dried amorphous SiO2 surface with strained, exposed Si and a free OH density of 1.4 nm⁻², Si atom (in F3Si; bonded to 3 F, and to O of the surface) of reacted SiF4 (split into F3Si (on O) and F (on Si)), adsorbed at an areal density of 0.69/nm²
functional: r2SCAN on r2SCAN+rVV10 geometries
remark: one small patch, and a learned potential made the glass; the surface is metastable, as it has a lower form; other products may be lower
Bader charge on Si in the ground state: 3.27 e
Si Bader charge (core-hole state, incl. hole charge): 3.61 e
core-hole-induced increase in the adsorbate's Bader electron count (overestimates CT): 0.26

clean (001) face of TiSi2 in the C54 structure, Si atom (in SiH3; bonded to 3 H, and to 2 Si and 2 Ti of the surface) of reacted Si2H6 (split into 2 × SiH3 (on Si and Ti)), adsorbed at an areal density of 0.64/nm²
functional: r2SCAN on r2SCAN+rVV10 geometries
remark: the thin slab distorts; the surface is metastable, as it has a lower form; other products may be lower
Bader charge on Si in the ground state: 1.31 e
Si Bader charge (core-hole state, incl. hole charge): -0.05 e
core-hole-induced increase in the adsorbate's Bader electron count (overestimates CT): 1.64

clean RuAl(110), Si atom (bonded to 2 H and 2 N, and to 2 Ru of the surface) of intact adsorbed SiH2(NMe2)2, adsorbed at an areal density of 1.00/nm²
functional: r2SCAN on r2SCAN+rVV10 geometries
remark: at best metastable, as a reacted form is lower
Bader charge on Si in the ground state: 2.26 e
Si Bader charge (core-hole state, incl. hole charge): 1.52 e
core-hole-induced increase in the adsorbate's Bader electron count (overestimates CT): 0.90

OH/NH-terminated β-Si3N4(0001) with 6.0 OH nm⁻² and 6.0 NH nm⁻², Si atom (in C3H9Si; bonded to 3 C, and to O of the surface) of the adsorbed product of the step O-H* + SiMe3(NMe2) → O-SiMe3* + HNMe2, adsorbed at an areal density of 0.67/nm²
functional: r2SCAN on r2SCAN+rVV10 geometries
remark: the surface is metastable, as it has a lower form; the product may have lower forms
Bader charge on Si in the ground state: 2.91 e
Si Bader charge (core-hole state, incl. hole charge): 2.20 e
core-hole-induced increase in the adsorbate's Bader electron count (overestimates CT): 0.20

bare monoclinic ZrO2(-111), Si atom (in Cl4Si2; bonded to 2 Cl and Si, and to O of the surface; one of 2 alike) of reacted Si2Cl6 (split into Cl4Si2 (on O and Zr) and 2 × Cl (on Zr)), coverage 0.75 per nm²
functional: r2SCAN on r2SCAN+rVV10 geometries
remark: other products may be lower
Bader charge on Si in the ground state: 2.47 e
Si Bader charge (core-hole state, incl. hole charge): 1.69 e
core-hole-induced increase in the adsorbate's Bader electron count (overestimates CT): 0.31
initial-state Si 2p3/2 CLS range over like atoms (max − min): 0.28 eV

clean NiAl(110), Si atom (bonded to 2 Cl, and to 2 Ni of the surface) of intact adsorbed SiH2Cl2, adsorbed at an areal density of 1.08/nm²
functional: r2SCAN on r2SCAN+rVV10 geometries
remark: partly dissociated, with a bond stretched by over 18%
Bader charge on Si in the ground state: 1.95 e
Si Bader charge (core-hole state, incl. hole charge): 0.89 e
core-hole-induced increase in the adsorbate's Bader electron count (overestimates CT): 1.60

4H-SiC, substitutional P on the C site complexed with an interstitial O atom (P(C)–O(i)), 4H polytype, charge -1, on the C site with 4 Si at 1.89 Å, atom: Si with 1 O at 1.65 Å, 3 C at 1.91 to 1.92 Å and 1 P at 2.19 Å, 1.6 Å from the defect
functional: r²SCAN
ground-state Bader charge of Si: 2.80 e
shift in the QTAIM atomic charge of Si from its value in the defect-free crystal: 0.07 e

tetragonal Ti2CN (I4_1/amd, no. 141), Si diffusion via vacancies, ordered compound, not a random alloy, X_Ti–V_Ti pair (X = migrating atom)
functional: r²SCAN
Bader charge on Si in the most stable configuration: 2.94 e
local magnetic moment on Si in the most stable configuration: 0.0 Bohr magnetons
relaxation volume Ω_rel of the lowest-energy state: -4.7 Å3
shortest Si–N interatomic distance in the most stable configuration: 1.85 angstrom
shortest Si–C interatomic distance in the most stable configuration: 2.03 angstrom

pristine NiSi(010) in the Pnma setting with b as the smallest lattice parameter, surface Si atom (bonded to 4 Ni and Si, and to C of the adsorbate; level with the adsorbate-free surface's top heavy atom) beside intact adsorbed CF3COOH, adsorbed at an areal density of 0.89/nm²
functional: r2SCAN on r2SCAN+rVV10 geometries
remark: the thin slab distorts; the surface is metastable, as it has a lower form; at best metastable, as a reacted form is lower
Bader charge on Si in the ground state: 0.84 e
Si Bader charge (core-hole state, incl. hole charge): -0.03 e

Si0.5Ge0.5(100)-(2×1), with one H on each dimer atom, Si atom (in F2Si; bonded to 2 F, and to Si and Ge of the surface) of reacted SiF2 (inserted into a surface Ge-Si bond), coverage 0.82 per nm²
functional: r2SCAN on r2SCAN+rVV10 geometries
remark: one random arrangement of the alloy; other products may be lower
Bader charge on Si in the ground state: 1.66 e
Si Bader charge (core-hole state, incl. hole charge): 1.15 e
core-hole-induced increase in the adsorbate's Bader electron count (overestimates CT): 1.28

bare Si(100) p(2×2) surface with tilted dimers, Si atom (bonded to 4 O) of intact adsorbed Si(OEt)4, adsorbed at an areal density of 0.85/nm²
functional: r2SCAN on r2SCAN+rVV10 geometries
remark: at best metastable, as a reacted form is lower
Bader charge on Si in the ground state: 3.19 e
Si Bader charge (core-hole state, incl. hole charge): 3.39 e
core-hole-induced increase in the adsorbate's Bader electron count (overestimates CT): 0.15

bare W(110), Si atom (in SiH; bonded to H, and to 3 W of the surface; one of 2 alike) of reacted Si2H6 (split into 2 × SiH3 (on W)), coverage 0.88 per nm²
functional: r2SCAN on r2SCAN+rVV10 geometries
remark: other products may be lower
Bader charge on Si in the ground state: 1.13 e
Si Bader charge (core-hole state, incl. hole charge): 0.15 e
core-hole-induced increase in the adsorbate's Bader electron count (overestimates CT): 1.64

Si-terminated bare CoSi2(111) surface (outermost trilayer Si-Co-Si), surface Si atom (bonded to 4 Co and 3 Si, and to W of the adsorbate; 1.6 Å below the adsorbate-free surface's top heavy atom) beside reacted WCl5 (split into Cl2W (on Co and Si), 2 × Cl (on Si) and Cl (on Co and Si)), adsorbed at an areal density of 0.91/nm²
functional: r2SCAN on r2SCAN+rVV10 geometries
remark: other products may be lower
Bader charge on Si in the ground state: 0.50 e
Si Bader charge (core-hole state, incl. hole charge): -0.51 e

Mo (Im-3m), Si on Mo's site at the top of the slip by 1/2[11-1] on (112)
functional: r²SCAN
net atomic charge of Si from Bader analysis, site nearest the fault plane: -0.60 e
distance between silicon and its closest atom, for Si on the site nearest the fault plane: 2.599 angstrom
net atomic charge of Si from Bader analysis, far from the fault: -0.57 e
distance between Si and its closest neighboring atom, far from the fault: 2.729 angstrom
relaxation volume far from the fault: -3.4 Å3

non-crystalline InGaZnO4 carrying 6.9 OH per nm² of surface, Si atom (in Cl5Si2; bonded to 3 Cl and Si) of reacted Si2Cl6 (split into Cl5Si2 (on O) and Cl (on Ga)), adsorbed at an areal density of 0.86/nm²
functional: r2SCAN on r2SCAN+rVV10 geometries
remark: one small patch, and a learned potential made the glass; the surface is metastable, as it has a lower form; other products may be lower
Bader charge on Si in the ground state: 2.10 e
Si Bader charge (core-hole state, incl. hole charge): 1.39 e
core-hole-induced increase in the adsorbate's Bader electron count (overestimates CT): 0.15

bare Ru(0001), Si atom (bonded to H, and to 3 Ru of the surface) of intact adsorbed SiH2, coverage 0.99 per nm²
functional: r2SCAN on r2SCAN+rVV10 geometries
remark: partly dissociated, with a bond stretched by over 18%; at best metastable, as a reacted form is lower
Bader charge on Si in the ground state: 1.34 e
Si Bader charge (core-hole state, incl. hole charge): 0.30 e
core-hole-induced increase in the adsorbate's Bader electron count (overestimates CT): 1.70